Calculated properties

Task: estimate the DFT (PBE) result for the (100) surface of InCu3O2 (space group P2) (9.1 Å film).
Answer: vacuum work function 3.94 eV

Task: estimate the r2SCAN+rVV10 result for the Pd(Zn) defect in Li2CdZnP2 (space group R3m, rhombohedral) (in-plane biaxial strain of +2%, (0001) orientation (pseudocubic {111}), 1-in-4 substitution).
Answer: calculated widest DOS gap near the Fermi level E_F 0.787 eV and calculated E_gap (HOMO-LUMO) 0.000 eV

Q: What does DFT (PBE) give for the neutral v(Sc) defect (site 2 of 2) in Sc2GaAlO6 (space group R3, rhombohedral) (40-atom cell, chemical potentials of the pure elements) (remark: doubtful: it includes the strain energy of another functional's geometry)?
A: The formation enthalpy is 12.39 eV.

Task: estimate the DFT (PBEsol) result for the (0001) face of AuAg2 (space group P-3m1, trigonal) (14.5 Å slab) (remark: doubtful: it includes the strain energy of another functional's geometry).
Answer: surface energy per unit area 1.07 J/m^2

Measurements on GaSe (phase not stated) find an electron affinity of 3.35 eV.
Q: What does PBE+D3(BJ) give for an atomically thin sheet of beta-GaSe (space group P63/mmc, hexagonal) (2-layer-thick film)?
A: The conduction band minimum below the vacuum level is 3.95 eV.

Task: estimate the DFT-LDA result for the neutral v(Sc) defect in α-ScHO2 (space group Pnma, orthorhombic) (periodic cell with 32 atoms).
Answer: calculated widest DOS gap near the Fermi level E_F 3.341 eV and calculated E_gap (HOMO-LUMO) 0.105 eV

Task: estimate the DFT (PBE) result for the Ni(Co) defect (site 2 of 2) in NbCo2 (space group R-3m, rhombohedral) (25% Ni-doped, under +0.5% (111) epitaxial strain).
Answer: density of states N(E) averaged over approximately E_F ± 0.4 eV 1.522 states/eV per atom

Q: What does r2SCAN meta-GGA give for Zr substituting for Ta in AlTaO4 (space group I41md) (1 in 6)?
A: The cell length a is 6.490 Å, the c lattice constant is 5.952 Å, the average distance from the dopant site to its 6 nearest neighbors is 2.076 Å and the relative change in mean atomic volume is 1.156 %.

In experiments on GaP (F-43m), the smallest direct gap is 2.9 eV (0 K).
Task: estimate the DFT (PBEsol) result for GaP.
Answer: calculated minimum direct band gap 1.711 eV

Task: estimate the DFT (PBE) result for ordered TaAs0.75P0.25 (space group C2, monoclinic).
Answer: ρ 11.85 g/cm^3, average nearest-neighbor distance 2.584 Å, cell length a 4.855 Å, b-axis lattice constant 11.65 Å, c lattice constant 4.855 Å and ∠(a, c) of the conventional cell 90.20 deg

Task: estimate the revPBE result for a neutral In vacancy in CuAu-ordered InGaP2 (space group P-4m2) (32-atom cell, from the pure elements) (remark: doubtful: it includes the strain energy of another functional's geometry).
Answer: formation enthalpy 3.11 eV

Task: estimate the r2SCAN meta-GGA result for the (11-20) face of TaSiC2 (space group R3m, rhombohedral) (4.8 Å slab).
Answer: density of states N(E) averaged over approximately E_F ± 0.2 eV 0.243 states/eV per atom

Task: estimate the DFT (PBEsol) result for the (100) face of ordered VSe0.5S0.5 (space group Pmmn, orthorhombic) (4.8 Å slab).
Answer: surface energy per unit area 1.11 J/m^2

Q: What does HSE06@PBE give for YAgTe2 (space group P-421m)?
A: The calculated VBM–CBM gap is 1.64 eV.

Q: What does MACE-MPA-0 (machine-learned potential) give for Al3As2PO12 (space group C2, monoclinic)?
A: The transverse acoustic velocity v_T in polycrystalline form is 3.117 km/s and the θ_D^el is 416.3 K.

Q: What does r2SCAN meta-GGA give for the (110) surface of ZrSiO4 (space group F-43m) (11.7 Å film)?
A: The conduction band minimum below the vacuum level is 4.09 eV.

Task: estimate the r2SCAN meta-GGA result for the N(C) defect (site 3 of 4) in Si2CGe (space group P3m1, trigonal) (1 in every 12 substituted).
Answer: substitution energy E_sub -0.39 eV

Q: What does DFT (PBEsol) give for N substituting for O in Li2PdO2 (space group Immm) (1 in 18)?
A: The total magnetization of the cell is 1 Bohr magnetons and the maximum local spin moment is 0.340 Bohr magnetons.

Task: estimate the DFT (PBEsol) result for a neutral Si vacancy in Ge5Si (space group Cm) (under +1% of biaxial strain in the (001) plane, 30-atom cell).
Answer: mean radial displacement of the defect's first coordination shell (positive outward) -0.350 Å and maximum displacement of a host atom from its unrelaxed position 0.382 Å

Q: What does WC give for the neutral v(Al) defect (site 3 of 4) in In2Al4NP5 (space group P1, triclinic) (24-atom cell, chemical potentials of the pure elements) (remark: doubtful: it includes the strain energy of another functional's geometry)?
A: The formation enthalpy is 2.89 eV.

Experiment gives HfO2 (phase not stated) an electron affinity of 2.7 eV.
Task: estimate the r2SCAN meta-GGA result for the (001) face of monoclinic HfO2 (space group P21/c, monoclinic) (7.9 Å slab) (remark: doubtful: a label or description may not fit the structure that was computed).
Answer: conduction band minimum below the vacuum level 2.77 eV

Q: What does DFT-LDA give for ZnSiSb2 (space group R3m, rhombohedral)?
A: The density of states N(E) averaged over approximately E_F ± 0.4 eV is 0.240 states/eV per atom.

Q: What does DFT (PBEsol) give for an atomically thin sheet of TaW2S6?
A: The density of states N(E) averaged over approximately E_F ± 0.4 eV is 0.348 states/eV per atom.

Q: What does rev-vdW-DF2 give for GeBi2Se4 (space group R3m, rhombohedral)?
A: The hole effective mass (harmonic mean over directions) is 0.381 m_e.